Formula  Case  Functional  Remark  Defect formation energy, q = 0 [eV]
substitutional N at the O site in low-density amorphous InGaZnO$_{4}$ (ρ = 5.24 g/cm³)  at an O site originally bonded to Zn at 1.99 Å, Zn at 2.00 Å, In at 2.05 Å, In at 2.16 Å, Fermi level at the conduction band minimum, against ½N2 and ½O2  r2SCAN  a learned potential made the glass; not checked against measurements, and a related check on crystals missed; a single hole may be bound too weakly; one site in one model  4.59